r2SCAN ΔSCF on r2SCAN+rVV10 geometries predicts that a C atom (in C6H18HfN3; bonded to 3 H and N; one of 6 alike) of the adsorbed product of the step Hf(NMe2)4 → Hf(NMe2)3* + NMe2* on clean (100) surface of TiN (areal coverage of 0.86 per square nanometer) (remark: not checked against measurements; the program warned about the relaxation's electronic state; the product may have lower forms) has an initial-state part of the C 1s shift (relative to C bonded to 3 H and N in gaseous Hf(NMe2)4, after adding the adsorbate-free surface's work function) of 0.48 eV.